Calculated properties

[ωB97X-D3(BJ)] the gas-phase ligand exchange SiCl(CH3)3 + GeH4 → SiH(CH3)3 + GeH3Cl: Si-Cl distance (reacting bond in the first reactant) = 2.08 Å, Si-Cl Mayer bond order (reacting bond in the first reactant) = 1.09, Hirshfeld charge on the Si in the first reactant = 0.39 e, Ge-H distance (reacting bond in the second reactant) = 1.53 Å, Ge-H Mayer bond order (reacting bond in the second reactant) = 0.96, Hirshfeld charge on the Ge in the second reactant = 0.24 e
[ωB97X-D3(BJ)] gas-phase ligand exchange SiH2Cl2 + SiH4 → 2 SiH3Cl: Si-Cl distance (reacting bond in the first reactant) = 2.04 Å, Si-Cl Mayer bond order (reacting bond in the first reactant) = 1.18, Hirshfeld charge on the Si in the first reactant = 0.35 e, Si-H distance (reacting bond in the second reactant) = 1.48 Å, Si-H Mayer bond order (reacting bond in the second reactant) = 0.96, Hirshfeld charge on the Si in the second reactant = 0.29 e